| compound | symmetry | case | functional | remark | result |
|---|---|---|---|---|---|
| rhombohedral Y2S2Se | R-3m, #166 | - | rev-vdW-DF2 | - | mean electron mass 0.79 m_e |
| Zn2LaAuTe4 | P2/m | - | PBEsol | - | energy of formation -0.45 eV/atom |
| triclinic Mg2MnTeO6 | P1, #1 | parallel magnetic moments | HSE06 | - | largest spin moment on one atom 4.554 μB |
| Y6N5F | C2/m | - | PET-MAD-S 1.6 (machine-learned potential) | - | lowest optical phonon at the zone centre (negative if imaginary) 146.9 cm⁻¹ |
| Rh2RuAl4 | R3m | - | r2SCAN | - | energy of formation -0.39 eV/atom |
| cubic tricopper phosphide | Pm-3m, #221 | - | PBEsol+D3(BJ) | doubtful: the cell is unstable against strain in DFT | elastic constant C11 215.1 GPa; elastic constant C12 8.41 GPa; elastic constant C44 -7.78 GPa |
| rhombohedral BiScCl6 | R-3, #148 | - | PBEsol | - | bulk modulus 22 GPa |
| trigonal ordered Mg0.25Cd0.25Hg0.5Se | P3m1, #156 | ε_biax = -3% in the (0001) plane | r2SCAN | - | lattice constant a 4.202 Å; lattice constant c 28.96 Å; density 6.402 g/cm³; mean distance to the nearest neighbour 2.617 Å; shortest distance from Mg to its first shell of neighbours 2.562 Å; longest distance from Mg to its first shell of neighbours 2.571 Å |
| CoAg3Cu4 | P2/m | - | LDA | - | density of states within about 0.2 eV of the Fermi level 0.608 states/eV per atom; spin polarisation near the Fermi level -51.61 %; largest spin moment on one atom 1.472 μB |
| rhombohedral Na3ScCl6 | R3, #146 | - | HSE06 | - | density 2.156 g/cm³; mean distance to the nearest neighbour 2.582 Å; lattice constant a 6.882 Å; lattice constant c 18.40 Å; mean distance from the Sc site to its 6 nearest neighbours 2.501 Å |
| trigonal TiCo2IrSi5 | P3m1, #156 | - | HSE06 | - | computed band gap 0.00 eV |
| NbSiSe | P4/nmm | +1.6% biaxial strain in the (001) plane, other dimensions held | r2SCAN+D3(BJ) | - | computed band gap 0.00 eV |